- orthorhombic Co5NiPt2 in Amm2: MACE-MPA-0 (machine-learned potential) energy relative to the composition-weighted average of Co5Pt3 and Co5Ni3 in their Cmmm forms 4.207 meV per atom